Simulation summary

RuO2 on O-precovered Ru(0001) (3.9 O/nm²), cell cross-section 1.02 nm^2 by rev-vdW-DF2 (remark: the layer rearranges into a higher form than its reference, and a lower one may exist) → shortest bond from adsorbate Ru to surface Ru 2.38 Å, shortest adsorbate-to-substrate O–Ru bond distance 1.98 Å, longest Ru-O bond length in the adsorbate 1.87 Å